Simulation summary

formula, space group, case, functional, remark, result
Fe2Pt2Pd5 intermetallic, #12, "(100) slab, 8.2 Å thin film", HSE06, -, magnetization M 1.13 μ_B/atom
Fe6Co, R-3, -, EAM (force field), -, polycrystalline shear modulus in the Voigt-Reuss-Hill approximation 77.78 GPa; Young's modulus E in the Hill approximation 203.4 GPa; C11 310.4 GPa; C12 122.0 GPa; C13 95.05 GPa; C33 340.1 GPa
ZrPtIn5 intermetallic, #123, "neutral In monovacancy (V_In) (11-fold site), relative to the pure elements, supercell of 28 atoms", r2SCAN, -, defect formation energy 0.20 eV
NaLi3Ti4Ir4Sn4, P-43m, -, LDA, doubtful: it includes the strain energy of another functional's geometry, heat of formation -0.63 eV per atom
Zr2Nb2CN, #99, -, r²SCAN+D3(BJ)-ATM+SOC, -, D(E) averaged from about 0.4 eV below to about 0.4 eV above EF 0.652 states/eV per atom
lanthanum yttrium copper oxide (LaYCu2O4), #164, "(11-20) slab, 5.5 Å thin film", PBEsol, -, computed Eg (direct) 1.684 eV
chalcopyrite silver indium diselenide, -, "substitutional Re on the Ag site (Re_Ag), 1-in-10 replacement", AM05, doubtful: it includes the strain energy of another functional's geometry, substitution energy 3.66 eV
zinc aluminum tin oxide (ZnAl2SnO6), #146, -, DSH, -, computed largest energy gap near the Fermi level 6.060 eV; computed energy gap between occupied and unoccupied states 6.060 eV
Mo2ReS4Se2, #8, -, rev-vdW-DF2, -, D(E) averaged from about 0.2 eV below to about 0.2 eV above EF 0.588 states/eV per atom
TiMo5Al2, R-3m, "Zn substituting for Al, 1 in 8", r2SCAN, -, D(E) averaged from about 0.4 eV below to about 0.4 eV above EF 1.073 states/eV per atom
niobium nitride (Nb8N), #136, "substitutional Ti on the Nb site (Ti_Nb) (14-fold site), 1-in-32 replacement", r2SCAN, -, cell parameter a 9.602 Å; lattice parameter c 3.254 Å; mean shortest interatomic distance from the doping site 2.002 Å; change in average atomic volume -0.304 %
Al2NP, #156, "neutral N monovacancy (V_N) (site 1 of 2), supercell of 32 atoms", WC, "doubtful: the moment doesn't fit the electron count, so bands are partly filled on this k-mesh", net magnetic moment of the simulation cell (spin only) 0.556 μ_B; maximum site-projected spin moment 0.019 μ_B
Sr3Li2AuSn3 intermetallic, #155, -, HSE06, -, D(E) averaged from about 0.4 eV below to about 0.4 eV above EF 0.222 states/eV per atom
Ti2Co, -, "(001) film, about 10 Å thick ({100} on the underlying cubic axes), with Nb for the outermost Ti", HSE12s, -, D(E) averaged from about 0.2 eV below to about 0.2 eV above EF 0.538 states/eV per atom; spin polarization around the Fermi energy -30.41 %; maximum site-projected spin moment 1.934 μ_B
ordered CdS0.2Se0.8, #119, -, PET-MAD-S 1.6 (machine-learned potential), -, mean atomic volume 28.1 Å3/atom
La2Au4Ag3 intermetallic, -, "(001) surface slab, with a thickness of about 7 Å, orientation given in the ordered crystal's own axes", HSE06, doubtful, vacuum work function 3.72 eV
NbGeAs, #129, "(100) slab, 8.9 Å thin film", LDA, -, D(E) averaged from about 0.2 eV below to about 0.2 eV above EF 0.548 states/eV per atom
potassium silver gold arsenide (K3AgAu2As2), #12, -, PBEsol, -, bulk modulus K 27 GPa
HfCo3Al2 intermetallic, #164, -, PBEsol+DMFT, -, max. long-lived d moment (PM state) 0.351 μ_B; largest unscreened (instantaneous) d-shell local moment 1.411 μ_B
chromium carbide (Cr23C6), #225, "substitutional B on the C site (B_C), 1-in-6 replacement", HSE06, doubtful: it includes the strain energy of another functional's geometry, substitution energy -0.35 eV
Cu3AgCd2Si2S4Te4, #5, -, HSE06, -, avg. distance from Cu to its 4 NNs 2.487 Å; avg. distance from Ag to its 4 NNs 2.646 Å
Na3SbCo2O6, #12, "(010) slab, 9.1 Å thin film", PET-OMat-S (machine-learned potential), -, surface energy 0.77 J m-2
Sr2PtAl intermetallic, #160, "neutral Al monovacancy (V_Al), supercell of 28 atoms", HSE06, -, D(E) averaged from about 0.4 eV below to about 0.4 eV above EF 0.618 states/eV per atom
MgAu8Al2, P-1, "neutral Al vacancy, 33-atom cell", PBEsol, -, D(E) averaged from about 0.4 eV below to about 0.4 eV above EF 0.283 states/eV per atom
Mg2Rh3In intermetallic, #65, "(010) slab, 13.2 Å thin film", HSE06, -, vacuum work function 4.32 eV
sodium iron selenide (Na2FeSe2), #72, "neutral native Fe interstitial (Fe_i), supercell of 30 atoms", HISS, not the ground state, net magnetic moment of the simulation cell (spin only) 26 μ_B; maximum site-projected spin moment 3.554 μ_B
cesium palladium chloride (CsPdCl3), #72, "(010) slab, 13.6 Å thin film", PBEsol, -, CBM depth below vacuum 3.95 eV
niobium rhodium silicide (NbRh5Si), #123, -, PBEsol, -, D(E) averaged from about 0.4 eV below to about 0.4 eV above EF 0.727 states/eV per atom
rubidium sodium iridium bromide (Rb2NaIrBr6), #164, -, r²SCAN+SOC, -, average electron effective mass 1.05 m₀
Hf2Zr3Se4Te6, #8, "2D form, 1 monolayer", r²SCAN+D3(BJ), -, D(E) averaged from about 0.2 eV below to about 0.2 eV above EF 0.157 states/eV per atom
lanthanum gold germanide (LaAu3Ge), #8, "(010) slab, 9.7 Å thin film", r2SCAN, doubtful: it includes the strain energy of another functional's geometry, surface energy 0.98 J m-2
yttrium scandium aluminum nitride (YSc4AlN6), #12, "(100) slab, 14.2 Å thin film", HSE06, -, CBM depth below vacuum 2.54 eV